Simulation summary

tetragonal Mg-Ir-Mn compound Mg4IrMn [I422] by PBEsol -> density of states within about 0.4 eV of the Fermi energy 0.683 states/eV per atom, spin polarization ratio near the Fermi energy -43.52 %, highest zone-center phonon frequency of the computed cell 289.9 cm^-1, maximum local spin moment 3.547 Bohr magnetons